First-principles data

| Formula | System | Functional | Remark | Result |
|---|---|---|---|---|
| OH-terminated α-cristobalite SiO2(101) with 4.9 OH nm⁻² as single silanols | reaction O-Mg(C5H5)* + N2H4 → O-Mg(NHNH2)* + CpH (co-reactant's ligand exchange; following O-H* + MgCp2 → O-Mg(C5H5)* + CpH; the grafted Mg is bonded to one O and one OH of the surface), cell area 1.63 nm² | RPBE//r²SCAN+rVV10 | r2SCAN+rVV10 missed its lab check on barriers; a lower path may exist | activation barrier (from the adsorbed state) 0.78 eV; transition-state energy (relative to the separated reactants) 0.46 eV |
| Ge(111), with one H on each top Ge atom | etch step (*Ge)SiBr3 + HF(g) + H2O(g) → *GeH + H2O(g) + SiBr3F(g) (HF breaking the last Si-Ge back bond, with H2O as the proton's relay), 1.25 nm² cell | rev-vdW-DF2//r²SCAN+rVV10 | r2SCAN+rVV10 missed its lab check on barriers; a higher saddle may lie on the way; the saddle covers only a later part of the step | activation barrier (from the adsorbed state) 1.58 eV; transition-state energy (relative to the separated reactants) 0.81 eV |
| GaF3(01-12) at its fivefold site | ligand transfer F* + Ga(NMe2)3 → NMe2* + GaF(NMe2)2, which hands NMe2 to a top Ga atom (originally bonded to 5 F), 2.01 nm² cell | RPBE//r²SCAN+rVV10 | r2SCAN+rVV10 missed its lab check on barriers; a higher saddle may lie on the way; a lower path may exist; the saddle may be that of another motion | activation barrier (from the adsorbed state) 0.73 eV; transition-state energy (relative to the separated reactants) 0.41 eV; reverse barrier (from the adsorbed products) 0.54 eV |
| hydroxylated (0001) surface of α-Al2O3 with a bridging OH density of 15.3 nm⁻² | reaction O-H* + Mn(iPr-amd)2 → O-Mn(iPr-amd)* + HiPr-amd (first ligand exchange; iPr-amd = N,N'-diisopropylacetamidinato), 1.37 nm² supercell | HSE06-D3(BJ)//r²SCAN+rVV10 | r2SCAN+rVV10 missed its lab check on barriers; crowded by its periodic images | activation barrier (from the adsorbed state) 0.33 eV; transition-state energy (relative to the separated reactants) -1.30 eV; reverse barrier (from the adsorbed products) 0.07 eV |